DFT results

AgSnF8 (space group C2/m) by DFT (r2SCAN) => computed minimum vertical gap between the valence and conduction bands 0.71 eV